Simulation summary

* Ir2 Ta1 Zn1 in I4/mmm: DFT-r2SCAN reflectance (450 nm) 50 %, reflectance (550 nm) 50 %, reflectance (633 nm) 49 %, reflectance (650 nm) 49 %
* Ru4 Ta1 Zr3 in R-3m: DFT-r2SCAN reflectance (450 nm) 51 %, reflectance (550 nm) 50 %, reflectance (633 nm) 52 %, reflectance (650 nm) 53 %
* Sc2IrSi2 in P4/mbm: DFT-r2SCAN reflectance (450 nm) 44 %, reflectance (550 nm) 44 %, reflectance (633 nm) 44 %, reflectance (650 nm) 44 %
* Y3Ge3Si2 in P-62m: DFT-r2SCAN reflectance (450 nm) 57 %, reflectance (550 nm) 54 %, reflectance (633 nm) 56 %, reflectance (650 nm) 57 %